Simulation summary

| compound | space group | case | theory | remark | limiting margin for splitting neutral water by HSE06 at the most stable face [eV] |
|---|---|---|---|---|---|
| chalcopyrite lithium gallium telluride | I-42d | (110) face | band alignment (HSE06, as a correction to r2SCAN+rVV10) | about 0.3 eV less on a face of like energy | 0.63 |